Computed values

HBO2 in Cc, no. 9 | DFT-HSE06 | calculated least direct gap 9.46 eV
AlTlF4 in P4/mmm, no. 123 | r2SCAN+rVV10 | density 6.19 g/cm³ | energy above competing phases 10 meV/atom | cohesive energy 4.89 eV/atom; vs expt.: density = 6.09 g/cm³ (tetragonal)